MgPd8Zn2 in C2/m
functional: r2SCAN
DOS(EF): 0.45 per eV per atom

CsSbS6 in P2_1/c
functional: r2SCAN+rVV10
effective mass of electrons: 0.50 m0

ZrTaNb in Imma
functional: r2SCAN
interband ε2 averaged over 800–2500 nm: 43

LaEu2SnN in P4/mmm
functional: r2SCAN+rVV10
formation energy from the elements: -1.2 eV atom⁻¹

NaTlBr4 in Cmcm
functional: r2SCAN+rVV10
splitting of the top two valence bands: 0.00 eV

NaIr3B2 in P6/mmm
functional: r2SCAN
formation energy from the elements: -0.3 eV atom⁻¹

Hf2CAs in R3m
functional: r2SCAN
atomic volume: 16 Å³/atom

SrAg12 in I4/mmm
functional: r2SCAN
absorption cross section per unit volume of a small sphere in water from 400 to 700 nm: 47 μm²/μm³
absorption cross section per unit volume of a small sphere in water from 700 to 1350 nm: 1.6 μm²/μm³

EuLu2S3 in P-3m1
functional: r2SCAN
calculated band gap: 0.0 eV

ScAg3 in Pmmn
functional: r2SCAN
atomic volume: 18 Å³/atom

La4RuRh2 in C2/m
functional: r2SCAN
unscreened intraband plasma energy: 2.70 eV
lowest principal unscreened plasma frequency: 2.20 eV
energy of the lowest-lying plasmon: 11.37 eV
solar absorptivity of the opaque material: 45 %
T_vis of a 10 nm film: 20 %
spectral extent of optical hyperbolicity: 0.00 eV

FeIn2SnO6 in P1
functional: r2SCAN+U
magnetization M: 0.0 Bohr magnetons per atom